DFT results

Calculations on the (110) surface of NbTe4 in P4/mcc (13.8 Å film) with PET-MAD-S 1.6 (machine-learned potential) yield a surface energy per unit area of 0.06 J m-2.
With PBE, we obtain for Li2GeWO6(11-20) surface in R-3, no. 148 (10.1 Å film) a surface energy per unit area of 0.88 J m-2.
With PBEsol, we obtain for Al5P2As3(11-20) surface in R3m, no. 160 (4.0 Å film) a surface energy per unit area of 0.71 J m-2.
Calculations on YSc2In2N5(010) surface in Immm, no. 71 (9.3 Å film) with PBEsol yield a surface energy per unit area of 1.01 J m-2.
With PET-OMAD-S+D3(BJ) (machine-learned potential), we obtain for the (010) surface of InGaAlAs3 in Imm2 (6.2 Å film) a surface energy per unit area of 0.93 J m-2.
With PBE+D3(BJ), we obtain for Mg2Sn3O8(100) surface in C2/m, no. 12 (4.9 Å film) (remark: doubtful: it includes the strain energy of another functional's geometry) a surface energy per unit area of 0.89 J m-2.
Calculations on rutile MoO2(001) surface (8.0 Å film) with PBEsol (remark: doubtful: it includes the strain energy of another functional's geometry) yield a surface energy per unit area of 1.13 J m-2.
With PET-OMAD-S (machine-learned potential), we obtain for Cu2SnS3(010) surface in Cc, no. 9 (17.1 Å film) a surface energy per unit area of 0.44 J m-2.
With r2SCAN, we obtain for AgCuIn4(100) surface in I422, no. 97 (13.7 Å film) (remark: doubtful: it includes the strain energy of another functional's geometry) a surface energy per unit area of 0.59 J m-2.
Calculations on the (110) surface of galena (PbS) in Fm-3m, no. 225 (8.3 Å film) with PBEsol yield a surface energy per unit area of 0.37 J m-2.
With PBEsol, we obtain for AlGa2As3(11-20) surface in P3m1, no. 156 (8.0 Å film) a surface energy per unit area of 0.72 J m-2.
With PET-MAD-S 1.6 (machine-learned potential), we obtain for InGaTe2(11-20) surface in R-3m, no. 166 (4.2 Å film) a surface energy per unit area of 0.09 J m-2.
Calculations on TiTaSi4(110) surface in F222, no. 22 (8.3 Å film) with r2SCAN yield a surface energy per unit area of 2.55 J m-2.
Calculations on the (010) surface of Mg2Cu in Fddd (4.5 Å film) with PBEsol yield a surface energy per unit area of 1.05 J m-2.
Calculations on TaTi(110) surface in Pm-3m, no. 221 (6.9 Å film) with EAM (force field) yield a surface energy per unit area of 1.70 J m-2.
Calculations on SrPbTe2(11-20) surface in R-3m, no. 166 (9.4 Å film) with PBEsol (remark: doubtful: it includes the strain energy of another functional's geometry) yield a surface energy per unit area of 0.48 J m-2.